1. an N vacancy near the interface of Al2SiO5 on GaN(0001), 3.5 Å into the GaN from interface 2, the N face, (000-1), of GaN against Al2SiO5, at a site bonded to 4 Ga: TASK (remark: one site in one model; not converged with the cell's size; an unsure charge correction; the same calculation in HSE06 missed its lab check) thermodynamic charge transition level ε(+3/+1) referenced to the GaN valence band maximum 0.84 eV
2. H_i near the HfO2/GaN(0001) interface, 4.6 Å into the amorphous HfO2 from interface 2, the N face, (000-1), of GaN against HfO2, bonded to 1 O at charge +1, bonded to 3 Hf at charge -1: TASK (remark: one site in one model; the same calculation in HSE06 missed its lab check) thermodynamic charge transition level ε(+1/-1) referenced to the GaN valence band maximum 2.43 eV